DFT results

| formula | system | functional | remark | Gibbs energy of the second intermediate relative to the separated reactants (with the bond whole and a new group other than water on the metal, 25 °C) [kJ/mol] |
|---|---|---|---|---|
| cleavage of the Ga–As bond by HF in water for the Ga(OH)2(H2O)-AsH2 cluster model of GaAs | 3 additional explicit water molecules, 1 M etchant, pathway in which the metal first binds the incoming group | ωB97M-V/SMD//B3LYP-D4 | this method missed its lab check; includes the metal's uptake of water; the metal may hold too few waters | -1.5 |